Q: What does RPBE//r2SCAN+rVV10 give for hexanethiol adsorbed on bare Cu(111) (0.88 nm² cell) (remark: not checked against measurements; crowded by its periodic images)?
A: The E<sub>ads</sub> of the molecule (negative = bound) is 0.37 eV.

Task: estimate the ωB97M-V//r2SCAN+rVV10 result for tetrakis(dimethylamido)hafnium adsorbed on a full inhibitor layer of butylphosphonic acid (bound by BuPO3H2 + OH* → PC4H10O3* + H2O; 3.4 per nm²) on amorphous SiO<sub>2</sub> with 4.1 OH per 100 Å² of surface (surface cell area 1.45 nm²) (remark: not checked against measurements; one patch of a glass that a learned potential made; the slab has a lower form).
Answer: E<sub>ads</sub> of the molecule (negative = bound) -0.90 eV

Q: What does rev-vdW-DF2//r2SCAN+rVV10 give for isopropoxodimethylaluminium adsorbed on amorphous Si3N4 with 4.3 NH2 and 4.3 NH per nm² (1.16 nm² cell) (remark: not checked against measurements; one patch of a glass that a learned potential made; the slab has a lower form)?
A: The E<sub>ads</sub> of the molecule (negative = bound) is -1.76 eV.

Task: estimate the rev-vdW-DF2//r2SCAN+rVV10 result for bis(ethylbenzene)molybdenum adsorbed on a full inhibitor layer of pyridine (bound by pyridine → C5H4N* + ½ H2; 4.7 per nm²) on clean W(110) surface (surface cell area 1.48 nm²) (remark: not checked against measurements; a structure isn't fully relaxed).
Answer: E<sub>ads</sub> of the molecule (negative = bound) -0.65 eV